- Ti-Mo-Co compound Ti₆MoCo₅ in Cmmm, No. 65: r2SCAN + spin-orbit coupling magnetic anisotropy energy density 0.014 MJ/m³, E_MAE 0.0028 meV per magnetic atom
- Mn-Fe-Ga compound Mn₂FeGa in Imm2, No. 44: r²SCAN ΔEf -0.13 eV/atom
- Sr-Pt-Au compound Sr₂PtAu in P2₁/m, No. 11: r²SCAN EFG Vzz (Pt) 11.7 ×10²¹ V/m², EFG asymmetry parameter η at the Pt site 0.38, EFG Vzz (Au) 18.3 ×10²¹ V/m², EFG asymmetry parameter η at the Au site 0.58, magnitude of CQ(Au) 242 MHz, position of the highest-frequency peak in the gold NQR spectrum 128 MHz
- InSbO4 in P21/c, Cl on O's site, site 4e at 0.17 0.17 0.37, in the growth that favours it most: r2SCAN with HSE06 band edges (remark: further charges may be stable) defect formation energy at the valence band maximum (q = +1) -0.35 eV
- strontium americium osmium oxide Sr₂AmOsO₆ in P2₁/c, No. 14: r²SCAN EFG Vzz (Os) -5.74 ×10²¹ V/m², EFG asymmetry parameter η at the Os site 0.71
- alpha-bismuth oxide in P2₁/c, No. 14, Sn_Bi center, site 4e at 0.02 0.18 0.36: r2SCAN with HSE06 band edges ZPL (h⁺ capture at q = -1) 1.70 eV, reorganisation energy λ for hole capture by a centre of charge -1 0.89 eV, ⟨ħω⟩ (h⁺ capture, initial q = -1) 39 meV, Huang–Rhys factor (lower bound) for hole capture in the -1 charge state 22.6, classical barrier for nonradiative hole capture in charge state -1 0.19 eV, PL peak position for radiative hole capture by the -1 charge state 0.82 eV
- strontium niobium oxide Sr₅Nb₄O₁₅ in P-3c1, No. 165, electron transport: HSE06 + spin-orbit coupling Seebeck coefficient (1e+18 cm⁻³ doping, 600 K) -736 μV K⁻¹, Seebeck coefficient (1e+19 cm⁻³ doping, 600 K) -538 μV K⁻¹, Seebeck coefficient (1e+20 cm⁻³ doping, 600 K) -348 μV K⁻¹, Seebeck coefficient (1e+21 cm⁻³ doping, 600 K) -182 μV K⁻¹
- Cu₃S₃TeV in R3m, No. 160: HSE06 + spin-orbit coupling intrinsic Seebeck coefficient at 900 K 637 μV K⁻¹
- bismuth telluride (Bi₂Te₃) in C2/m, No. 12, holes in the valence band: r2SCAN + spin-orbit coupling (remark: The undoped crystal's own electrons and holes change the coefficient by 10 μV/K or more up to 10¹⁹ per cm³ at 300 K, up to 10²⁰ at 600 K and up to 10²⁰ at 900 K, and the second set's often at heavier doping and lower temperature too. Those values, of which some even have their sign reversed, hang on the gap, and on giving electrons and holes the same relaxation time. r2SCAN usually makes a gap too narrow. HSE06 gives these bands a gap of 0.13 eV) Seebeck coefficient (1e+19 cm⁻³ doping, 600 K) 3 μV K⁻¹
- NiAuZn in I4mm: r²SCAN magnitude of CQ(Au) 77.6 MHz, position of the highest-frequency peak in the gold NQR spectrum 38.8 MHz
- samarium ruthenium germanide Sm₃Ru₂Ge₂ in Pbcm, No. 57: r²SCAN energy above the ground-state hull 7 meV atom⁻¹
- CdO₆PtSb in P-31c, No. 163: HSE largest magnitude of the magnetisation integrated over one Pt-centred atomic sphere 0.36 Bohr magnetons, largest magnitude of the magnetisation integrated over one O-centred atomic sphere 0.21 Bohr magnetons